Simulation summary

[r2SCAN+rVV10 with HSE06 band edges] tetragonal SnF4 (space group I4/mmm), O_F, 4c site (0, 0.5, 0), most favorable growth conditions for this defect (remark: further charges may be stable): defect formation energy at the valence band maximum (q = +2) = -0.57 eV, defect formation energy at the valence band maximum (q = +1) = 0.79 eV, defect formation energy at the valence band maximum (q = 0) = 2.03 eV, defect formation energy at the valence band maximum (q = -1) = 5.44 eV